Calculated properties

| Compound | Symmetry | Theory | Length of lattice vector a [Å] | b-axis length [Å] | c-axis lattice parameter [Å] | Calculated density [g/cm^3] | Average nearest-neighbor distance [Å] | Minimum interatomic distance [Å] |
|---|---|---|---|---|---|---|---|---|
| V4Ni2P3 | Amm2 | PBEsol | 3.342 | 10.47 | 5.989 | 6.562 | 2.313 | 2.234 |